Calculations on the P21/c monoclinic phase of HfO<sub>2</sub> with La dopants on 12.5% of cation sites and Mo co-dopants on 6.25% (fully relaxed, single Hf<sub>26</sub>La<sub>4</sub>Mo<sub>2</sub>O<sub>64</sub> SQS) with r2SCAN+rVV10 (remark: the monoclinic phase is strongly distorted) yield a ⟨Z*⟩ of La of 4.30 e, a ⟨Z*⟩ of Hf of 5.24 e, a ⟨Z*⟩ of Mo of 6.85 e and a ⟨Z*⟩ of O of -2.61 e.